{"compound": "TiTaW", "space_group": "#74", "method": "PBE", "remark": "doubtful", "density of states within about 0.4 eV of the Fermi energy [states/eV per atom]": 0.786}
{"compound": "half-Heusler MnCoSb", "space_group": "F-43m", "method": "r2SCAN", "remark": "doubtful", "density of states within about 0.4 eV of the Fermi energy [states/eV per atom]": 0.585, "spin polarisation of the electronic states near the Fermi level [%]": 56.36, "maximum atom-resolved spin moment [Bohr magnetons]": 3.723}